Simulation summary

| formula | symmetry | system | method | remark | result | lab value |
|---|---|---|---|---|---|---|
| TaNbW2Se8 | Pmm2 | - | rSCAN | - | DOS within ~0.4 eV of E_F 0.358 states/eV per atom | - |
| triclinic Pb5S4Se | P-1, #2 | - | PBE | - | a 4.279 Å; lattice parameter b 7.402 Å; unit cell dimension c 9.575 Å; D_calc 7.449 g/cm³; mean NN distance 3.003 Å; average bond length from Se to its 6 closest atoms 3.079 Å | - |
| tetragonal InTl3S4 | I422, #97 | - | mBJ | - | conduction-band effective mass 0.36 mₑ | - |
| tetragonal Al2In2Na3K | P-4m2, #115 | point defect Tl_In (site 2 of 2), site fraction 1/8 | PBEsol | - | a 5.137 Å; unit cell dimension c 7.323 Å; doped-site bond distance d_avg, averaged over the 8 nearest neighbours 3.205 Å; relative change in volume per atom 0.426 % | - |
| HfTiN2 | P4/mmm | Cl substituting for N (next to 4 Hf and 2 Ti), under +2% of biaxial strain in the (001) plane, 1 in 16 | PBEsol | - | a 3.158 Å; unit cell dimension c 4.384 Å; doped-site bond distance d_avg, averaged over the 6 nearest neighbours 2.427 Å; relative change in volume per atom 1.063 % | - |
| rhombohedral BiLiO3 | R-3c, #167 | (11-20)-oriented surface, 10.8 Å thin film | LDA | - | computed lowest direct bandgap 0.165 eV | bulk BiLiO3 (Pccn): optical gap 1.7 eV (diffuse reflectance) |
| cubic CdO | Fm-3m, #225 | point defect H_i^{×}, 32-atom host supercell, Cd-rich regime | PBE | doubtful | E_form 0.21 eV | - |
| cubic Ga3Lu | Pm-3m, #221 | (111)-oriented surface, 12.2 Å thin film | PBEsol | doubtful: it includes the strain energy of another functional's geometry | surface energy γ 1.11 J/m^2 | - |
| tetragonal HfTi3CN3 | P4/mmm, #123 | - | r2SCAN | - | DOS within ~0.4 eV of E_F 0.385 states/eV per atom | - |
| monoclinic Ga3Al5Te3Se3S2 | Pm, #6 | - | PBE+D4 | doubtful | conduction-band effective mass 0.48 mₑ | - |
| hexagonal SiO2 | P6_322, #182 | point defect B_Si, site fraction 1/12 | PBEsol+D3 | - | net μ_spin per cell 1 μB | - |
| tetragonal Ni2FeMn | I-4m2, #119 | (100)-oriented surface, 5.2 Å thin film | LDA | not the ground state; doubtful | net magnetization 1.22 μB per atom | - |